gaseous Cu(NH3)⁻, singlet, in loosely held pieces, anion of: amminecopper by ωB97X-D3(BJ) => Hirshfeld charge on the Cu atom -0.87 e